With HSE12, we obtain for the (110) surface of RuRh4Al5 (space group P4/mmm) (4.2 Å film) a DOS within ~0.2 eV of E_F of 0.330 states/eV per atom.
With DFT (LDA), we obtain for a (110)-oriented IrRhZnSn surface (space group F4̄3m) (4.4-Å-thick slab) (remark: doubtful) a DOS within ~0.2 eV of E_F of 0.720 states/eV per atom.
With WC, we obtain for the (010) surface of SrRhBi (space group P21/m) (9.0 Å film) a DOS within ~0.2 eV of E_F of 0.741 states/eV per atom.
Calculations on a (010) slab of Ru₂PtGa₃ (approx. thickness: 13 Å, orientation: {110} (parent cubic basis), substitution: Ir for outermost Ru) with DFT-PBEsol yield a DOS within ~0.2 eV of E_F of 0.267 states/eV per atom.
With DFT-PBEsol, we obtain for a (010)-oriented CoCu₄Al₅ surface (space group C2/m) (6.0-Å-thick slab) a DOS within ~0.2 eV of E_F of 0.494 states/eV per atom.
Calculations on CaPtPdGa₂ (space group P4/nmm) with DFT-PBEsol yield a DOS within ~0.2 eV of E_F of 0.428 states/eV per atom, a modulus of rigidity (Hill average) of 31.61 GPa, an aggregate Young's modulus Y (VRH) of 86.48 GPa, a C11 of 123.2 GPa, a C12 of 94.28 GPa and a C13 of 99.34 GPa.
Calculations on a (001)-oriented Ta₂Al surface (space group I4₁/amd) (12.9-Å-thick slab) with rev-vdW-DF2 yield a DOS within ~0.2 eV of E_F of 0.641 states/eV per atom.
Calculations on a (100) film of YZrGe (about 8 Å thick (on the ordered crystal's own axes), with La for the outermost Y) with vdW-DF3-opt1 yield a DOS within ~0.2 eV of E_F of 1.055 states/eV per atom.